Computed values

Q: What does HISS give for the Al2Ni2CoTi(010) surface in No. 65 (18.6-Å-thick slab)?
A: The density of electronic states g(E) within roughly 0.2 eV on either side of the Fermi level is 0.264 states/eV per atom.

Q: What does PET-MAD-S 1.6 (machine-learned potential) give for a substitutional Li impurity at the Mg site (Li_Mg) (site 1 of 2) in YMg6Ca in No. 123 (1 of 24 replaced)?
A: The substitution energy is 0.20 eV.

Q: What does r2SCAN meta-GGA give for the SnAgSc(11-20) surface in No. 187 (4.7-Å-thick slab)?
A: The density of electronic states g(E) within roughly 0.2 eV on either side of the Fermi level is 0.952 states/eV per atom.

Q: What does PET-OMAD-S (machine-learned potential) give for Ti2MgC in No. 160?
A: The formation enthalpy is -0.53 eV atom⁻¹.

Task: estimate the MS-PBEl result for a neutral Pd vacancy in PdGaO2 in P63/mmc (32-atom cell).
Answer: density of electronic states g(E) within roughly 0.4 eV on either side of the Fermi level 0.244 states/eV per atom

Q: What does r2SCAN+SOC give for AuPd2 in No. 139?
A: The density of electronic states g(E) within roughly 0.4 eV on either side of the Fermi level is 1.148 states/eV per atom.

Task: estimate the HSE06 hybrid DFT result for a substitutional Al impurity at the In site (Al_In) in In3Pd4 in No. 148 (1 of 12 replaced).
Answer: density of electronic states g(E) within roughly 0.4 eV on either side of the Fermi level 0.289 states/eV per atom

Q: What does DFT-LDA give for a neutral Mg-on-In antisite defect (Mg_In) in InMg3 in No. 194 (in the indium-rich limit, using a cell of 24 atoms) (remark: doubtful: it includes the strain energy of another functional's geometry)?
A: The defect formation enthalpy ΔHf is 0.50 eV.